Simulation summary

r²SCAN gives stannite CuZn₂InS₄ a volume per atom of 20 A^3/atom.

r2SCAN+rVV10 gives MgCr₂F₁₂ [R3̄, no. 148] a volume per atom of 12 A^3/atom.

r²SCAN predicts that Y₅Cu₂ [C2/c, no. 15] has a volume per atom of 27 A^3/atom.

r²SCAN gives Ba₃Dy₂O₆ [I4/mmm, no. 139] a volume per atom of 19 A^3/atom.